DFT results

TiNiSi-type SnPtLa (r2SCAN structure, axes b < a < c) was studied in LAK, where its ballistic conductance per unit area across the (111) plane equals 0.411 ×10¹⁵ S/m².

Within DFT (PBEsol), Rh$_3$LaSi$_2$ in P6/mmm (r2SCAN structure) is found to have a ballistic conductance per unit area across the (0001) plane of 0.689 ×10¹⁵ S/m², a ballistic conductance per unit area across the (10-10) plane of 0.241 ×10¹⁵ S/m², a ballistic conductance per unit area across the (11-20) plane of 0.242 ×10¹⁵ S/m² and a ballistic conductance per unit area across the (10-11) plane of 0.584 ×10¹⁵ S/m².

ScNiAl$_2$ in Cmcm (r2SCAN structure, axes a < c < b) was studied in HSE06 hybrid DFT, where its ballistic conductance per unit area across the (111) plane equals 0.521 ×10¹⁵ S/m².

MAX-phase niobium gallium carbide (r2SCAN structure) was studied in DFT (PBEsol), where its ballistic conductance per unit area across the (0001) plane equals 0.385 ×10¹⁵ S/m², its ballistic conductance per unit area across the (10-10) plane equals 0.626 ×10¹⁵ S/m², its ballistic conductance per unit area across the (11-20) plane equals 0.625 ×10¹⁵ S/m² and its ballistic conductance per unit area across the (10-11) plane equals 0.624 ×10¹⁵ S/m².

NiRhP in P-62m (r2SCAN structure) was studied in r2SCAN meta-GGA, where its ballistic conductance per unit area across the (0001) plane equals 0.409 ×10¹⁵ S/m², its ballistic conductance per unit area across the (10-10) plane equals 0.414 ×10¹⁵ S/m², its ballistic conductance per unit area across the (11-20) plane equals 0.416 ×10¹⁵ S/m² and its ballistic conductance per unit area across the (10-11) plane equals 0.411 ×10¹⁵ S/m².

Within HSE06 hybrid DFT, TiP-type HfP in P63/mmc (r2SCAN structure) is found to have a ballistic conductance per unit area across the (0001) plane of 0.224 ×10¹⁵ S/m², a ballistic conductance per unit area across the (10-10) plane of 0.308 ×10¹⁵ S/m², a ballistic conductance per unit area across the (11-20) plane of 0.313 ×10¹⁵ S/m² and a ballistic conductance per unit area across the (10-11) plane of 0.303 ×10¹⁵ S/m².

Pt$_2$LuSi in Pnma (r2SCAN structure, axes c < b < a) was studied in r2SCAN meta-GGA, where its ballistic conductance per unit area across the (001) plane equals 0.391 ×10¹⁵ S/m², its ballistic conductance per unit area across the (100) plane equals 0.250 ×10¹⁵ S/m², its ballistic conductance per unit area across the (010) plane equals 0.385 ×10¹⁵ S/m², its ballistic conductance per unit area across the (110) plane equals 0.312 ×10¹⁵ S/m², its ballistic conductance per unit area across the (101) plane equals 0.344 ×10¹⁵ S/m² and its ballistic conductance per unit area across the (011) plane equals 0.360 ×10¹⁵ S/m².

Within HSE06 hybrid DFT, IrMo$_2$B$_2$ in Pnnm (r2SCAN structure, axes c < a < b) is found to have a ballistic conductance per unit area across the (111) plane of 0.444 ×10¹⁵ S/m².

AgCa in Cmcm was studied in r²SCAN+SOC (remark: not checked against measurements), where its ballistic conductance per unit area across the (001) plane equals 0.633 ×10¹⁵ S/m², its ballistic conductance per unit area across the (100) plane equals 0.426 ×10¹⁵ S/m², its ballistic conductance per unit area across the (010) plane equals 0.489 ×10¹⁵ S/m², its ballistic conductance per unit area across the (110) plane equals 0.447 ×10¹⁵ S/m², its ballistic conductance per unit area across the (101) plane equals 0.579 ×10¹⁵ S/m² and its ballistic conductance per unit area across the (011) plane equals 0.625 ×10¹⁵ S/m².

titanium tin carbide MAX phase (r2SCAN structure) was studied in r2SCAN meta-GGA, where its ballistic conductance per unit area across the (0001) plane equals 0.322 ×10¹⁵ S/m², its ballistic conductance per unit area across the (10-10) plane equals 0.639 ×10¹⁵ S/m², its ballistic conductance per unit area across the (11-20) plane equals 0.641 ×10¹⁵ S/m² and its ballistic conductance per unit area across the (10-11) plane equals 0.642 ×10¹⁵ S/m².

Within HSE06 hybrid DFT, LaSn2 in Cmmm (r2SCAN structure, axes a < c < b) is found to have a ballistic conductance per unit area across the (001) plane of 0.378 ×10¹⁵ S/m², a ballistic conductance per unit area across the (100) plane of 0.441 ×10¹⁵ S/m², a ballistic conductance per unit area across the (010) plane of 0.293 ×10¹⁵ S/m², a ballistic conductance per unit area across the (110) plane of 0.432 ×10¹⁵ S/m², a ballistic conductance per unit area across the (101) plane of 0.400 ×10¹⁵ S/m² and a ballistic conductance per unit area across the (011) plane of 0.375 ×10¹⁵ S/m².

Within LAK, PbHgSr in P6$_3$mc (r2SCAN structure) is found to have a ballistic conductance per unit area across the (0001) plane of 0.0605 ×10¹⁵ S/m², a ballistic conductance per unit area across the (10-10) plane of 0.0736 ×10¹⁵ S/m², a ballistic conductance per unit area across the (11-20) plane of 0.0733 ×10¹⁵ S/m² and a ballistic conductance per unit area across the (10-11) plane of 0.0709 ×10¹⁵ S/m².